Simulation summary

compound, system, method, remark, shortest edge of the pseudocubic cell [Å], middle edge of the pseudocubic cell [Å], longest edge of the pseudocubic cell [Å]
antipolar Pbca phase of Hf0.75Zr0.25O2 with Sr substituted on 3.12% of the cation sites and 1.56% of the O sites vacant for charge compensation, "stress-free, one quasi-random Hf23Zr8SrO63 cell", PBEsol, not checked against measurements, 5.004, 5.080, 5.240
La/V co-doped tetragonal ZrO2 (P42/nmc) with 3.12% La and 3.12% V on the cation sites, "stress-free, one quasi-random Zr30LaVO64 cell", PBEsol, not checked against measurements, 5.085, 5.094, 5.193